DFT results

[r²SCAN molecular dynamics] bare RuAl(110), recoil ejection of Ru from the surface, kick along the outward normal to the Ru atom, which has 4 Ru-Ru and 6 Ru-Al bonds to the surface and is outermost, 1.00 nm² cell at 0 K, one trajectory after a recoil of 7.863 eV: rise of the Ru (at 14.7 fs) = 0.56 Å, rise of the Ru (at 27.36 fs) = 1.00 Å, rise of the Ru (at 44.26 fs) = 1.54 Å, rise of the Ru (at 63.91 fs) = 2.07 Å, rise of the Ru (at 83 fs) = 2.50 Å, rise of the Ru (at 114.17 fs) = 3.05 Å